{"formula": "SrCaNI", "sg": "P3̄m1", "case": "under biaxial strain of -1.5% in the (0001) plane", "xc": "GGA-PBEsol", "total energy per atom referenced to zero strain [meV/atom]": 4.228, "average in-plane stress (tensile positive) [GPa]": -1.931}